{"compound": "gaseous RuI(CO)3", "system": "name: tricarbonyliodoruthenium", "method": "CCSD(T)//ωB97X-D3(BJ)", "remark": "not checked against measurements; probably a little low, as the bonds to iodine come out too short", "vertical EA [eV]": 2.75, "anion vertical electron detachment energy (VEDE) [eV]": 3.72}
{"compound": "gaseous GeBr3I", "system": "name: tribromoiodogermane", "method": "PBE0-D3(BJ)//ωB97X-D3(BJ)", "remark": "not checked against measurements; probably a little low, as the bonds to iodine come out too short", "vertical EA [eV]": 1.55, "anion vertical electron detachment energy (VEDE) [eV]": 3.32}